| compound | space group | case | functional | remark | result |
|---|---|---|---|---|---|
| LiMg2AlSe4 | I-4, No. 82 | - | HSE06 hybrid DFT | - | calculated min. direct gap 3.655 eV; G_VRH 18.93 GPa; Young's modulus E in the Hill approximation 49.81 GPa; C11 60.87 GPa; C12 38.49 GPa; C13 36.69 GPa |
| SnS3 | P21/m, No. 11 | external pressure of 1.5 GPa | r²SCAN+rVV10 | - | lattice constant a 5.367 angstrom; unit-cell parameter b 3.910 angstrom; length of lattice vector c 9.029 angstrom; calculated density 3.915 g/cm³; average nearest-neighbor distance 2.245 angstrom; average of the 4 shortest interatomic distances from the Sn site 2.697 angstrom |
| In3Ga3AsN5 | Pm | - | DFT (PBEsol) | doubtful: the gap is so narrow that the bands may be inverted | me* 0.05 m0 |
| HfTa2Te6 | C2/m, No. 12 | external pressure of 2 GPa | r²SCAN+D3(BJ) | - | maximum first-shell Hf–neighbour separation r_max 2.840 angstrom; volume change -5.221 % |
| ZrB | Pnma, No. 62 | - | DFT (PBEsol) | - | V/N 13.2 Å³/atom |
| Be4ZnTe5 | I-4m2, No. 119 | - | r2SCAN meta-GGA | - | me* 0.38 m0 |
| ZnNi5 | Cmmm, No. 65 | uniaxial [100] strain of +3% | HSE06 hybrid DFT | - | calculated electronic band gap 0.00 eV |
| Zr2Ti2Ru3N7 | R3m, No. 160 | under biaxial strain of -0.5% in the (0001) plane | HSE06 hybrid DFT | - | V/N 10.1 Å³/atom |
| Zr2MnIr2CuAl2 | P-4m2, No. 115 | P-4m2-ordered, unlike-pair fraction 100% | r2SCAN meta-GGA | - | electronic density of states near the Fermi level (within about 0.4 eV) 0.460 states/eV per atom |
| Li3Ga | Fm-3m | - | LDA (VWN) | - | electronic density of states near the Fermi level (within about 0.2 eV) 0.399 states/eV per atom; average electron speed at the Fermi level 8.022 10⁵ m/s |
| Li2PbMnCl6 | P-1, No. 2 | ↑↑↓ | DFT (PBEsol) | - | average nearest-neighbor distance 2.513 angstrom |
| SO3 | P-421c | - | r²SCAN+D3(BJ) | - | me* 0.78 m0 |